Computed values

PBE run on HfZrNbN3 in P3m1, biaxial ε∥ = +0.5%, (0001) plane finished: atomic volume = 11.6 Å3/atom
PBEsol run on Cu3In4 in I4/mmm, +3% biaxial strain in the (100) plane, other dimensions held finished: D(E) averaged from about 0.2 eV below to about 0.2 eV above EF = 0.372 states/eV per atom, elastic strain energy = 12.51 meV/atom, average of the two in-plane principal stresses (tension taken as positive) = 3.277 GPa